First-principles data

Q: What does transition-state theory on r2SCAN+rVV10 give for the reaction Rh(acac)3 → C15H20O6Rh* + H* (by C-H scission; Rh(acac)3 = tris(acetylacetonato)rhodium) on bare Ru(0001) (1.57 nm² cell, gas at 10 Pa) (remark: this method missed its lab check on sticking probabilities; with estimated vibrations)?
A: The decadic logarithm of the reverse reaction rate constant, k in s⁻¹, at 250 °C is 4.6 and the log10 of the reactive uptake coefficient at 250 °C is 0.0.

Task: estimate the optB88-vdW//r2SCAN+rVV10 result for a full inhibitor layer of phenol (bound by phenol → C6H5O* + ½ H2) on bare TiN(100) (1.78 nm² cell, 5.6 molecules per nm²) (remark: r2SCAN+rVV10 missed its lab check on layers' densities and losses; its electronic state is in doubt).
Answer: mean energy of reaction per molecule -1.65 eV

Q: What does transition-state theory on r2SCAN+rVV10 give for the reaction CoCp(CO)2 → Co(C5H5)(CO)* + CO (CoCp(CO)2 = dicarbonyl(cyclopentadienyl)cobalt) at a full inhibitor layer of acetic acid (bound by AcOH + OH* → C2H3O2* + H2O; 0.7 per nm²) on methylated amorphous SiO2 with 2.8 Si-CH3/nm² and 1.4 OH/nm² (model of SiOCH) (surface cell area 1.45 nm², p = 10 Pa) (remark: not checked against measurements; one patch of a glass that a learned potential made; the slab may have a lower form; with estimated vibrations)?
A: The lg(r_net / s⁻¹) per site, competing pathways excluded, T = 150 °C is -18.3, the lg(r_net / s⁻¹) per site, competing pathways excluded, T = 250 °C is -14.9 and the lg(r_net / s⁻¹) per site, competing pathways excluded, T = 350 °C is -12.6.

Q: What does optB88-vdW//r2SCAN+rVV10 give for the reaction Ru(tmm)(CO)3 → Ru(CO)3* + tmm* (Ru(tmm)(CO)3 = tricarbonyl(trimethylenemethane)ruthenium) at a full inhibitor layer of butyltrihydroxysilane (bound by Si(nBu)(OH)3 → SiC4H11O3* + ½ H2; 5.4 per nm²) on bare Cu(111) (1.48 nm² cell) (remark: not checked against measurements; a surface atom is drawn up, over an unknown barrier; from a constrained structure, not a true saddle; its electronic state is in doubt; the reference layer relaxed to a lower form)?
A: The ΔE‡ relative to the separated reactants is 3.35 eV, the transition-state energy relative to the adsorbed state is 3.78 eV and the ΔE_TS, inhibited minus uninhibited surface, each at its best site is 3.45 eV.